Calculated properties

Q: What does r2SCAN+rVV10 shifted to the HSE06 gap give for C13H21NO3 [P21]?
A: The long-wavelength index of refraction is 1.58, the high-frequency dielectric constant ε_∞ is 2.50, the 589 nm refractive index is 1.60, the zero-frequency electronic birefringence Δn(0) is 0.057, the birefringence at a wavelength of 589 nm is 0.061 and the Abbe number V_d is 63.

Task: estimate the r2SCAN shifted to the HSE06 gap result for orthorhombic Sr2CuNpS5 (strontium copper neptunium sulfide) [Cmc21].
Answer: long-wavelength index of refraction 3.14, high-frequency dielectric constant ε_∞ 9.84, 589 nm refractive index 2.40, zero-frequency electronic birefringence Δn(0) 0.373, birefringence at a wavelength of 589 nm 0.100 and absorption threshold for vertical transitions at α = 1 μm⁻¹ 0.79 eV

Q: What does r2SCAN+rVV10 shifted to the HSE06 gap give for tetragonal Tl2ZnSiTe4 [I-42m]?
A: The long-wavelength index of refraction is 3.35, the high-frequency dielectric constant ε_∞ is 11.2, the 589 nm refractive index is 4.02, the zero-frequency electronic birefringence Δn(0) is 0.114, the birefringence at a wavelength of 589 nm is 0.521 and the absorption threshold for vertical transitions at α = 1 μm⁻¹ is 1.50 eV.

Q: What does r2SCAN+rVV10 shifted to the HSE06 gap give for Rb4CeAc3S8 [R-3m]?
A: The long-wavelength index of refraction is 1.93, the high-frequency dielectric constant ε_∞ is 3.73, the 589 nm refractive index is 1.97, the zero-frequency electronic birefringence Δn(0) is 0.072, the birefringence at a wavelength of 589 nm is 0.081 and the Abbe number V_d is 31.

Task: estimate the r2SCAN+rVV10 shifted to the HSE06 gap result for tetragonal Ba8Sb4H2O [I4/mmm].
Answer: long-wavelength index of refraction 2.85, high-frequency dielectric constant ε_∞ 8.10, 589 nm refractive index 3.51, zero-frequency electronic birefringence Δn(0) 0.041, birefringence at a wavelength of 589 nm 0.429 and absorption threshold for vertical transitions at α = 1 μm⁻¹ 1.17 eV

Q: What does r2SCAN shifted to the HSE06 gap give for monoclinic Rb3YbF6 (rubidium ytterbium fluoride) [P21/c]?
A: The long-wavelength index of refraction is 1.36, the high-frequency dielectric constant ε_∞ is 1.85, the 589 nm refractive index is 1.36, the zero-frequency electronic birefringence Δn(0) is 0.003, the birefringence at a wavelength of 589 nm is 0.003 and the Abbe number V_d is 170.

Q: What does r2SCAN+U shifted to the HSE06 gap give for trigonal nickel niobate [P321]?
A: The long-wavelength index of refraction is 2.34, the high-frequency dielectric constant ε_∞ is 5.48, the 589 nm refractive index is 2.43, the zero-frequency electronic birefringence Δn(0) is 0.135, the birefringence at a wavelength of 589 nm is 0.164 and the Abbe number V_d is 20.

Task: estimate the r2SCAN shifted to the HSE06 gap result for cubic neodymium stannate [Fd-3m] (remark: 4f levels left out).
Answer: long-wavelength index of refraction 1.97, high-frequency dielectric constant ε_∞ 3.89, 589 nm refractive index 2.01, Abbe number V_d 39, absorption threshold for vertical transitions at α = 1 μm⁻¹ 4.98 eV and calculated absorption edge offset above E_g 0.53 eV

Experimentally, KI (Fm-3m) has a refractive index of 1.62 (at 10600 nm). Experimentally, KI (cubic, Fm-3m) has an electronic permittivity of 2.7.
Task: estimate the r2SCAN shifted to the HSE06 gap + SOC result for B2 potassium iodide.
Answer: long-wavelength index of refraction 1.82, high-frequency dielectric constant ε_∞ 3.32, 589 nm refractive index 1.87, Abbe number V_d 26, absorption threshold for vertical transitions at α = 1 μm⁻¹ 4.67 eV and calculated absorption edge offset above E_g 0.31 eV

Q: What does r2SCAN+U shifted to the HSE06 gap give for triclinic Fe6O5F7 [P1]?
A: The long-wavelength index of refraction is 2.02, the high-frequency dielectric constant ε_∞ is 4.09, the 589 nm refractive index is 2.06, the zero-frequency electronic birefringence Δn(0) is 0.267, the birefringence at a wavelength of 589 nm is 0.306 and the absorption threshold for vertical transitions at α = 1 μm⁻¹ is 1.80 eV.

Task: estimate the r2SCAN shifted to the HSE06 gap result for triclinic AuSbF6 [P-1].
Answer: long-wavelength index of refraction 1.56, high-frequency dielectric constant ε_∞ 2.43, 589 nm refractive index 1.58, zero-frequency electronic birefringence Δn(0) 0.044, birefringence at a wavelength of 589 nm 0.060 and Abbe number V_d 27

Task: estimate the r2SCAN+U shifted to the HSE06 gap result for tetragonal Rb3UF8 (rubidium uranium fluoride) [I4/mmm].
Answer: long-wavelength index of refraction 1.49, high-frequency dielectric constant ε_∞ 2.23, 589 nm refractive index 1.51, zero-frequency electronic birefringence Δn(0) 0.009, birefringence at a wavelength of 589 nm 0.010 and Abbe number V_d 54

Task: estimate the r2SCAN+rVV10 shifted to the HSE06 gap result for C11H12N2O [P21].
Answer: long-wavelength index of refraction 1.75, high-frequency dielectric constant ε_∞ 3.05, 589 nm refractive index 1.79, zero-frequency electronic birefringence Δn(0) 0.251, birefringence at a wavelength of 589 nm 0.279 and Abbe number V_d 26

Task: estimate the r2SCAN shifted to the HSE06 gap result for Ag2HgTcF8 [P2/m].
Answer: long-wavelength index of refraction 1.70, high-frequency dielectric constant ε_∞ 2.90, 589 nm refractive index 1.74, zero-frequency electronic birefringence Δn(0) 0.115, birefringence at a wavelength of 589 nm 0.140 and Abbe number V_d 21

Q: What does r2SCAN+rVV10 shifted to the HSE06 gap give for triclinic C14H15N3O4S [P-1]?
A: The long-wavelength index of refraction is 1.82, the high-frequency dielectric constant ε_∞ is 3.33, the 589 nm refractive index is 1.90, the zero-frequency electronic birefringence Δn(0) is 0.133, the birefringence at a wavelength of 589 nm is 0.157 and the Abbe number V_d is 13.

Task: estimate the r2SCAN+rVV10 shifted to the HSE06 gap result for triclinic C5H5N5O2 [P-1].
Answer: long-wavelength index of refraction 2.02, high-frequency dielectric constant ε_∞ 4.09, 589 nm refractive index 2.37, zero-frequency electronic birefringence Δn(0) 1.010, birefringence at a wavelength of 589 nm 1.623 and absorption threshold for vertical transitions at α = 1 μm⁻¹ 2.44 eV

Q: What does r2SCAN+rVV10 shifted to the HSE06 gap give for triclinic CuC10N2H6I4Br2 [P-1]?
A: The long-wavelength index of refraction is 1.97, the high-frequency dielectric constant ε_∞ is 3.90, the 589 nm refractive index is 2.06, the zero-frequency electronic birefringence Δn(0) is 0.411, the birefringence at a wavelength of 589 nm is 0.446 and the absorption threshold for vertical transitions at α = 1 μm⁻¹ is 2.76 eV.

Task: estimate the r2SCAN shifted to the HSE06 gap result for tetragonal AgCd2AlS4 (silver cadmium aluminum sulfide) [I-42m].
Answer: long-wavelength index of refraction 2.27, high-frequency dielectric constant ε_∞ 5.13, 589 nm refractive index 2.39, zero-frequency electronic birefringence Δn(0) 0.027, birefringence at a wavelength of 589 nm 0.018 and absorption threshold for vertical transitions at α = 1 μm⁻¹ 2.61 eV

Task: estimate the r2SCAN shifted to the HSE06 gap result for orthorhombic LiMgPaS4 (lithium magnesium protactinium sulfide) [Imma].
Answer: long-wavelength index of refraction 2.31, high-frequency dielectric constant ε_∞ 5.34, 589 nm refractive index 2.45, zero-frequency electronic birefringence Δn(0) 0.176, birefringence at a wavelength of 589 nm 0.210 and Abbe number V_d 11

Q: What does r2SCAN+U shifted to the HSE06 gap give for tetragonal Cs2UI2Br4 [I4/mmm]?
A: The long-wavelength index of refraction is 1.81, the high-frequency dielectric constant ε_∞ is 3.27, the 589 nm refractive index is 1.86, the zero-frequency electronic birefringence Δn(0) is 0.023, the birefringence at a wavelength of 589 nm is 0.028 and the Abbe number V_d is 22.

Q: What does r2SCAN shifted to the HSE06 gap give for Ra4NpN5 [I4]?
A: The long-wavelength index of refraction is 2.59, the high-frequency dielectric constant ε_∞ is 6.69, the 589 nm refractive index is 2.87, the zero-frequency electronic birefringence Δn(0) is 0.216, the birefringence at a wavelength of 589 nm is 0.286 and the absorption threshold for vertical transitions at α = 1 μm⁻¹ is 2.36 eV.

Q: What does r2SCAN+rVV10 shifted to the HSE06 gap give for monoclinic RbMgAsS3 [P21/m]?
A: The long-wavelength index of refraction is 2.49, the high-frequency dielectric constant ε_∞ is 6.19, the 589 nm refractive index is 2.80, the zero-frequency electronic birefringence Δn(0) is 0.541, the birefringence at a wavelength of 589 nm is 0.877 and the absorption threshold for vertical transitions at α = 1 μm⁻¹ is 2.43 eV.

Q: What does r2SCAN shifted to the HSE06 gap give for cubic K4Pu3ZrO12 (potassium plutonium zirconium oxide) [Im-3m]?
A: The long-wavelength index of refraction is 2.18, the high-frequency dielectric constant ε_∞ is 4.76, the 589 nm refractive index is 2.31, the absorption threshold for vertical transitions at α = 1 μm⁻¹ is 2.76 eV, the calculated absorption edge offset above E_g is 0.35 eV and the absorption threshold for vertical transitions at α = 10 μm⁻¹ is 3.40 eV.

Task: estimate the r2SCAN shifted to the HSE06 gap result for trigonal BaNpTiO6 (barium neptunium titanium oxide) [P-31c].
Answer: long-wavelength index of refraction 2.02, high-frequency dielectric constant ε_∞ 4.09, 589 nm refractive index 2.08, zero-frequency electronic birefringence Δn(0) 0.182, birefringence at a wavelength of 589 nm 0.207 and Abbe number V_d 25

Q: What does r2SCAN+rVV10 shifted to the HSE06 gap give for trigonal RbLiOsBr6 (rubidium lithium osmium bromide) [P312]?
A: The long-wavelength index of refraction is 2.04, the high-frequency dielectric constant ε_∞ is 4.16, the 589 nm refractive index is 1.98, the zero-frequency electronic birefringence Δn(0) is 0.139, the birefringence at a wavelength of 589 nm is 0.136 and the absorption threshold for vertical transitions at α = 1 μm⁻¹ is 1.47 eV.

Task: estimate the r2SCAN shifted to the HSE06 gap result for cubic Fr2PtH6 (francium platinum hydride) [Fm-3m].
Answer: long-wavelength index of refraction 1.75, high-frequency dielectric constant ε_∞ 3.05, 589 nm refractive index 1.78, Abbe number V_d 27, absorption threshold for vertical transitions at α = 1 μm⁻¹ 4.89 eV and calculated absorption edge offset above E_g 0.01 eV

Task: estimate the r2SCAN shifted to the HSE06 gap result for tetragonal FrTcF8 (francium technetium fluoride) [P4/nmm].
Answer: long-wavelength index of refraction 1.77, high-frequency dielectric constant ε_∞ 3.13, 589 nm refractive index 1.83, zero-frequency electronic birefringence Δn(0) 0.034, birefringence at a wavelength of 589 nm 0.022 and absorption threshold for vertical transitions at α = 1 μm⁻¹ 3.03 eV

Q: What does r2SCAN+rVV10 shifted to the HSE06 gap give for trigonal CsLiNbCl6 (cesium lithium niobium chloride) [P-31c]?
A: The long-wavelength index of refraction is 1.76, the high-frequency dielectric constant ε_∞ is 3.08, the 589 nm refractive index is 1.71, the zero-frequency electronic birefringence Δn(0) is 0.007, the birefringence at a wavelength of 589 nm is 0.078 and the absorption threshold for vertical transitions at α = 1 μm⁻¹ is 1.70 eV.

Q: What does r2SCAN+rVV10 shifted to the HSE06 gap give for cubic Cd8Te7Se [F-43m]?
A: The long-wavelength index of refraction is 2.66, the high-frequency dielectric constant ε_∞ is 7.10, the 589 nm refractive index is 2.91, the absorption threshold for vertical transitions at α = 1 μm⁻¹ is 1.42 eV, the calculated absorption edge offset above E_g is 0.03 eV and the absorption threshold for vertical transitions at α = 10 μm⁻¹ is 2.80 eV.

Q: What does r2SCAN+rVV10 shifted to the HSE06 gap give for triclinic C12H18O2 [P-1]?
A: The long-wavelength index of refraction is 1.63, the high-frequency dielectric constant ε_∞ is 2.67, the 589 nm refractive index is 1.65, the zero-frequency electronic birefringence Δn(0) is 0.073, the birefringence at a wavelength of 589 nm is 0.077 and the Abbe number V_d is 63.

Q: What does r2SCAN+rVV10 shifted to the HSE06 gap give for monoclinic K2MgThTe4 (potassium magnesium thorium telluride) [P2/m]?
A: The long-wavelength index of refraction is 2.51, the high-frequency dielectric constant ε_∞ is 6.31, the 589 nm refractive index is 2.84, the zero-frequency electronic birefringence Δn(0) is 0.183, the birefringence at a wavelength of 589 nm is 0.334 and the absorption threshold for vertical transitions at α = 1 μm⁻¹ is 2.38 eV.

Q: What does r2SCAN+rVV10 shifted to the HSE06 gap give for monoclinic C12H10Cl3P [C2/c]?
A: The long-wavelength index of refraction is 1.85, the high-frequency dielectric constant ε_∞ is 3.42, the 589 nm refractive index is 1.90, the zero-frequency electronic birefringence Δn(0) is 0.154, the birefringence at a wavelength of 589 nm is 0.177 and the Abbe number V_d is 23.